Calculated properties

- Ni6BSi2 (space group P-62m): DFT-PBEsol density of states within about 0.2 eV of the Fermi level 0.440 states/eV per atom